Computed values

LDA run on CsCl-type RhIn [Pm-3m], +1% biaxial strain in the (110) plane, other dimensions held finished: density of states within about 0.2 eV of the Fermi level = 0.649 states/eV per atom, mean Fermi velocity = 3.625 10⁵ m/s
HSEsol+SOC run on orthorhombic W2Ru5Cu [Amm2] finished: density of states within about 0.2 eV of the Fermi level = 0.520 states/eV per atom
r²SCAN run on rhombohedral ordered In0.4Ga0.6N [R3m], +0.5% uniaxial deformation along [11-20] finished: volume = 13 Å³ per atom
GGA-PBEsol run on tetragonal Sr3AsClBr2 [P4/mmm] finished: volume = 33 Å³ per atom
rMS-RPBEl run on orthorhombic Zr2Ag2Mg3Sn [Fmmm] (remark: doubtful: it includes the strain energy of another functional's geometry) finished: energy of formation = -0.2 eV per atom
PET-OMAD-S (machine-learned potential) run on Rb2ZnGeSe4 [P42/mcm] finished: volume = 26 Å³ per atom
HSE12+SOC run on monoclinic Zr3Ta5N6 [C2/m], cell parameters taken from Ta5Nb3N6 finished: calculated band gap = 0.0 eV
mTASK run on tetragonal Pb4CdS3Se2 [I4mm] finished: hole mass (harmonic mean over directions) = 0.271 m_e
r²SCAN run on monoclinic La2Au2CuPt3 [Cm], (001) in-plane biaxial strain of +2.4% finished: longest distance from Pt to its first shell of neighbours = 3.241 Å, strain normal to the (001) plane = -2.778 %
GGA-PBEsol run on orthorhombic Ba2AgAuIn [Imm2], +2.4% uniaxial deformation along [010] finished: density of states within about 0.2 eV of the Fermi level = 0.674 states/eV per atom, energy relative to the unstrained cell = 1.881 meV/atom, uniaxial stress, positive in tension = 0.866 GPa
r²SCAN run on In2Te [Cmcm] finished: density of states within about 0.2 eV of the Fermi level = 0.350 states/eV per atom
HSE run on tetragonal Fe2Pt5Zn [I4/mmm], opposite spins on successive (001) layers finished: calculated band gap = 0.0 eV